{"compound": "amorphous InGaZnO4", "system": "Zn atom (with a share of the trapped electrons; neighbours O at 1.99, 1.99 and 2.19 Å; nearest metal In at 2.55 Å; 1.61 Å from the defect) at an O vacancy holding one H (charge -1; as H on metal; the missing O was bonded to 3 In and 1 Zn; nearest metals Zn at 1.6 Å, In at 1.9 Å, In at 2.4 Å, In at 2.4 Å and Ga at 3.5 Å)", "method": "HSE06 ΔSCF on r²SCAN geometries", "remark": "not checked against measurements; a learned potential made the glass; metals trap two of the electrons, and in HSE06 such forms are almost never as stable as charge +1; without the cell's charged background, about 0.2 eV higher per unit of positive charge", "Zn 2p chemical shift in binding energy, referenced to the average of all Zn sites in the defect-free film [eV]": 0.30}